{"formula": "FrNaS", "sg": "Cmcm, no. 63", "xc": "HSE06", "electron effective mass m* [m_0]": 0.27}
{"formula": "ZrMoS4", "sg": "P-3m1, no. 164", "case": "N replacing S (N_S) (site 4 of 4), 1 in 32", "xc": "GFN1-xTB (tight binding)", "remark": "doubtful: it relaxed to a cell whose proportions differ from the given one's by over 8%", "DOS within ~0.4 eV of EF [states/eV per atom]": 0.217}
{"formula": "CsHgBiF6", "sg": "P312, no. 149", "case": "(11-20) face, 9.4 Å film", "xc": "PBEsol", "ionization energy [eV]": 6.54}
{"formula": "TiCoNi2Si2", "sg": "P21/m, no. 11", "case": "neutral Ti on the Si site (Ti_Si) (7-fold site), 24-atom cell", "xc": "r2SCAN-L", "DOS within ~0.4 eV of EF [states/eV per atom]": 0.649}
{"formula": "YNb3Fe8", "sg": "P3m1", "case": "neutral N interstitial, 36-atom cell, from the pure elements", "xc": "r2SCAN", "E_form [eV]": -1.32}
{"formula": "Nb2MoGa2", "sg": "P4/mbm, no. 127", "case": "(100) face, 6.7 Å film", "xc": "HISS", "workfunction [eV]": 4.32}
{"formula": "Chevrel phase CaMo6S8", "case": "Cl replacing S (Cl_S) (next to 1 Ca and 3 Mo), 1 in 16", "xc": "PET-OMAD-S (machine-learned potential)", "energy of substitution [eV]": -0.04}
{"formula": "Co2Pd5Ni4", "sg": "P2/m, no. 10", "case": "Al replacing Co (Al_Co), 1 in 6", "xc": "PBEsol", "lattice constant a [Å]": 6.599, "unit-cell edge length b [Å]": 2.606, "lattice parameter c [Å]": 8.156, "average distance from the impurity site to the 11 nearest atoms [Å]": 2.484, "volume change per atom [%]": 0.467}
{"formula": "TiNbSi", "sg": "P-62m, no. 189", "case": "(10-10) face, 5.9 Å film", "xc": "PBEsol", "γ_surf [J/m²]": 2.78}
{"formula": "ZrPtSi", "sg": "P-62m, no. 189", "case": "(10-10) face, 20.8 Å film", "xc": "PBEsol", "workfunction [eV]": 4.54}
{"formula": "TiNbGe", "sg": "P4/nmm", "case": "(100) surface, 10.8 Å film", "xc": "HSE06", "DOS within ~0.2 eV of EF [states/eV per atom]": 0.540}
{"formula": "V3Ag2", "sg": "I4/mmm, no. 139", "xc": "r2SCAN+SOC", "calculated E_gap [eV]": 0.00}
{"formula": "ordered AlP0.8As0.2", "sg": "Cm, no. 8", "case": "(010) face, 3.9 Å film", "xc": "PBEsol", "γ_surf [J/m²]": 0.78}
{"formula": "Zr6RhAl2", "sg": "P-62m", "case": "Si substituting for Al, 1 in 6", "xc": "PBEsol", "DOS within ~0.4 eV of EF [states/eV per atom]": 0.986}
{"formula": "Hf2ZrTiN2", "sg": "Amm2, no. 38", "case": "(010) face, 3.7 Å film", "xc": "MS-PBEl", "remark": "doubtful: it includes the strain energy of another functional's geometry", "γ_surf [J/m²]": 2.28}
{"formula": "Mg2ZrRh", "sg": "I4/mmm, no. 139", "case": "(100) face, 4.3 Å film", "xc": "HSE06", "remark": "doubtful: it includes the strain energy of another functional's geometry", "γ_surf [J/m²]": 1.25}
{"formula": "BaCaRh2Ge2", "sg": "P4mm", "xc": "HSE06", "DOS within ~0.4 eV of EF [states/eV per atom]": 0.399}
{"formula": "TiRhCu2", "sg": "I4/mmm, no. 139", "case": "(100) face, 5.3 Å film", "xc": "WC", "γ_surf [J/m²]": 2.66}
{"formula": "Cr3Si-type trimolybdenum silicide", "case": "Cu replacing Mo (Cu_Mo), 1 in 24", "xc": "PET-OMat-S (machine-learned potential)", "energy of substitution [eV]": 1.85}
{"formula": "Ru2Al3", "sg": "I4/mmm", "case": "(101) surface, 12.0 Å film", "xc": "r2SCAN", "workfunction [eV]": 3.91}
{"formula": "ordered InAs0.4Sb0.6", "sg": "Cm, no. 8", "xc": "r2SCAN", "lattice constant a [Å]": 14.96, "unit-cell edge length b [Å]": 4.520, "lattice parameter c [Å]": 11.04, "mass density [g/cc]": 5.580, "average nearest-neighbor distance [Å]": 2.706, "interaxial angle β in the conventional cell [deg]": 119.7}
{"formula": "BaVS2O8", "sg": "R-3, no. 148", "case": "W replacing vanadium (W_V), 1 in 4", "xc": "TASK", "remark": "doubtful: the moment doesn't fit the electron count, so bands are partly filled on this k-mesh", "total spin moment per cell [μB]": 11.24, "maximum site-projected spin moment [μB]": 2.812}
{"formula": "3R-tungsten disulfide", "sg": "R3m, no. 160", "case": "ultrathin sheet, 2 layers", "xc": "rev-vdW-DF2", "cleavage energy Ecl [J/m²]": 0.39}
{"formula": "YInSnBr6", "sg": "P312, no. 149", "case": "(11-20) face, 14.8 Å film", "xc": "LDA", "remark": "doubtful: it includes the strain energy of another functional's geometry", "γ_surf [J/m²]": 0.31}
{"formula": "CsCdZn3As3", "sg": "Pmm2", "case": "neutral As vacancy (next to 2 Cd and 2 Zn), 32-atom cell", "xc": "r2SCAN", "remark": "doubtful: the moment doesn't fit the electron count, so bands are partly filled on this k-mesh", "total spin moment per cell [μB]": 0.556, "maximum site-projected spin moment [μB]": 0.087}
{"formula": "silver thiophosphate (Ag3PS4)", "sg": "Pmn21, no. 31", "case": "Mg replacing P (Mg_P), 1 in 4", "xc": "BEEF-vdW", "remark": "doubtful: it includes the strain energy of another functional's geometry", "energy of substitution [eV]": 0.72}
{"formula": "ordered CoGa0.75Al0.25", "sg": "P4/mmm, no. 123", "case": "(110) face, 4.0 Å film", "xc": "LDA", "DOS within ~0.2 eV of EF [states/eV per atom]": 1.535, "DOS spin polarization near EF [%]": -57.43, "maximum site-projected spin moment [μB]": 0.656}
{"formula": "Zn7Al", "sg": "I4/mmm, no. 139", "case": "(100) face, 9.7 Å film", "xc": "PBEsol", "workfunction [eV]": 4.48}
{"formula": "Al5BN3As3", "sg": "P3m1", "case": "Si substituting for As (site 3 of 3), 1 in 12", "xc": "r2SCAN", "energy of substitution [eV]": 1.21}
{"formula": "palladium silicide (Pd2Si)", "sg": "P31m, no. 157", "case": "Al replacing Pd (Al_Pd) (4-fold site), 1 in 18", "xc": "r2SCAN", "remark": "doubtful", "energy of substitution [eV]": 1.25}
{"formula": "CdZnSeTe", "sg": "Cc, no. 9", "xc": "GW (G0W0 from r2SCAN)", "calculated min. direct gap [eV]": 1.853}
{"formula": "Mo7CrN8", "sg": "P3m1, no. 156", "xc": "HSE06", "formation energy [eV per atom]": -0.35}